## CsK2Tl3I6 (Cm, #8)
r²SCAN results
mean electronic dielectric constant ε_∞: 3.624
polarization-averaged long-wavelength refractive index: 1.904